Computed values

With MACE-MPA-0 (machine-learned potential), we obtain for cubic Pb₅Sn₃Rh₄ [P4̄3m] a bulk elastic modulus of 65 GPa.

Calculations on orthorhombic LiSb₃O₄Cl₂ [Amm2] with PBEsol yield a bulk elastic modulus of 56 GPa.

Calculations on tetragonal Al₃PtBa [I4mm] with MACE-MPA-0 (machine-learned potential) yield a bulk elastic modulus of 66 GPa.

Calculations on trigonal Pb₃ZnMg₂Se₃Te₃ [P31m] with HISS yield a bulk elastic modulus of 38 GPa.